Simulation summary

formula, case, functional, remark, E − E_polar [meV per 4-atom cell]
SnS monolayer (SnS structure type), "in a form with no polar shift, on its own relaxed lattice", r2SCAN, not checked against measurements, 72.24
monolayer SnTe in the SnS structure, "-4% biaxial strain, nonpolar reference structure in the polar cell", LDA, not checked against measurements; it has no polar well, 0.00
monolayer SnSe in the SnS structure, "at -4% biaxial strain, in a form with the cell's two metals shifted opposite ways, on the polar form's lattice", r2SCAN+rVV10, not checked against measurements, 21.27